formula, space group, method, remark, formation energy [eV per atom], experiment
monoclinic In5Ga3Bi8, "C2/m, No. 12", SevenNet-l3i5 (machine-learned potential), -, 0.08, -
orthorhombic ZrMoSi4C6, "Pmm2, No. 25", HSE06, doubtful: it includes the strain energy of another functional's geometry, -0.02, -
BeIn5O8, F-43m, N12, -, -1.49, -
Ac2SeTeCl2, P-3m1, SevenNet-l3i5 (machine-learned potential), -, -1.99, -
monoclinic SnZn2SeS2, "C2/m, No. 12", r²SCAN-L, doubtful: it includes the strain energy of another functional's geometry, -0.46, -
monoclinic Fe2Ir4Cu3, "C2/m, No. 12", HSE06, doubtful: it includes the strain energy of another functional's geometry, 0.02, -
rhombohedral InGa3BAs5, "R3m, No. 160", PBEsol, -, -0.07, -
trigonal Hf4ZrS9Te, "P3m1, No. 156", r²SCAN+D3(BJ), doubtful: it includes the strain energy of another functional's geometry, -1.79, -
UTi2, Fd-3m, PBEsol, -, 0.35, -
monoclinic InCoGaF6, "C2, No. 5", PBEsol, -, -2.07, -
TaZr2TiN2, Amm2, HSE06, doubtful: it includes the strain energy of another functional's geometry, -1.27, -
tetragonal Ni3Mo2Al, "P4/mmm, No. 123", PBEsol, -, -0.23, -
tetragonal LiBSe2, "I-42d, No. 122", PET-OMat-S (machine-learned potential), -, -0.56, -
tetragonal InGa2AlSb4, "I-4, No. 82", SCAN, -, -0.18, -
Sc2N, P63mc, PBEsol, -, -1.39, -
trigonal Hf5NbC3, "P31m, No. 157", SCAN+rVV10, -, -0.71, -
hexagonal ScZnGa, "P-62m, No. 189", r²SCAN, -, -0.49, -
tetragonal VBAsO, "P4/nmm, No. 129", LDA, doubtful: it includes the strain energy of another functional's geometry, -0.37, -
cubic Re3Si, "Pm-3n, No. 223", WC, -, 0.24, "Re3Si (phase not stated): formation enthalpy -12.6 kcal/mol, or -0.137 eV/atom (298 K)"
trigonal Zr2O, "P-3m1, No. 164", WC, -, -1.86, -
tetragonal MnFe5Ni2, "I4/mmm, No. 139", PBEsol, -, 0.10, -
tetragonal Au5PbGe, "P4/mmm, No. 123", r²SCAN, -, 0.07, -
hexagonal SrLiP, "P63/mmc, No. 194", MACE-MPA-0 (machine-learned potential), -, -0.98, -
KZnInCl6, P312, HSE06, doubtful: it includes the strain energy of another functional's geometry, -1.43, -